First-principles data

crystal  space group  system  functional  remark  surface energy γ [J/m²]
TiNb2Mo3  P4/mmm  (110) surface, 4.5 Å film  DFT-HSE06  doubtful: it includes the strain energy of another functional's geometry  2.71
BeAg2SnS4  I-42m  (100) surface, 5.2 Å film  HISS  doubtful: it includes the strain energy of another functional's geometry  0.72
tetragonal BaPd4Ge4  I4/m, No. 87  (100) surface, d_slab = 8.6 Å  DFT-PBEsol  -  0.78
tetragonal Ni4Cu3Zn  I4/mmm, No. 139  (100) surface, d_slab = 9.9 Å  DFT-r2SCAN  -  2.01
tetragonal MnRh2Al3  P4/mmm, No. 123  (110) surface, d_slab = 8.3 Å  DFT-r2SCAN  doubtful  1.92
tetragonal Sc4CSn2  I4/mmm, No. 139  (001) surface, d_slab = 7.4 Å  DFT-HSE06  doubtful: it includes the strain energy of another functional's geometry  0.67
monoclinic Nb2NiAs  P2_1/m, No. 11  (010) surface, d_slab = 3.6 Å  DFT-PBEsol  -  2.32
trigonal Y3PTe2  P-3m1, No. 164  (10-10) surface, d_slab = 7.1 Å  DFT-PBEsol  -  1.18
Ir3Pt  P4/mmm  (110) surface, 3.8 Å film  SG4  doubtful: it includes the strain energy of another functional's geometry  3.09
orthorhombic Zr2PdSi2  Immm, No. 71  (100) surface, d_slab = 3.8 Å  DFT-r2SCAN  -  2.18
orthorhombic Ca2CuO3  Immm, No. 71  (100) surface, d_slab = 4.8 Å  DFT-r2SCAN  -  1.82
YIr4Ge6  I-42m  (001) surface, 8.9 Å film  DFT-PBEsol  -  1.33
cubic TiNb2Mo  Fm-3m, No. 225  (110) surface, d_slab = 4.5 Å  HISS  doubtful: it includes the strain energy of another functional's geometry  2.45
monoclinic Cd4HgS3Te2  Cm, No. 8  (010) surface, d_slab = 8.6 Å  PET-OMat-S (machine-learned potential)  -  0.21
trigonal HfNb2C3  P-3m1, No. 164  (10-10) surface, d_slab = 11.0 Å  DFT-r2SCAN  -  3.66
orthorhombic La3InGe  Fmmm, No. 69  (110) surface, d_slab = 11.6 Å  DFT-HSE06  doubtful: it includes the strain energy of another functional's geometry  1.05
trigonal Cr2Mn  P-3m1, No. 164  (11-20) surface, d_slab = 9.8 Å  DFT-HSE06  doubtful: it includes the strain energy of another functional's geometry  3.67
Pt6Ag5  C2/m  (100) surface, 14.7 Å film  DFT-HSE06  doubtful: it includes the strain energy of another functional's geometry  1.70
cubic Cs2SiH6  Fm-3m, No. 225  (110) surface, d_slab = 11.8 Å  DFT (LDA)  doubtful: it includes the strain energy of another functional's geometry  0.24
cubic ScPt2In  Fm-3m, No. 225  (110) surface, d_slab = 9.2 Å  DFT-PBEsol  -  1.22
cubic VMo3  Fm-3m, No. 225  (110) surface, d_slab = 4.4 Å  DFT-r2SCAN  -  3.01
tetragonal Mg3PtAu2  P4/mmm, No. 123  (110) surface, d_slab = 4.5 Å  WC  doubtful: it includes the strain energy of another functional's geometry  1.30
cubic NiCuZnAl  F-43m, No. 216  (110) surface, d_slab = 8.2 Å  DFT-r2SCAN  -  1.53
HfGe  Fm-3m  (001) surface, 10.7 Å film  r2SCAN+SOC  -  1.02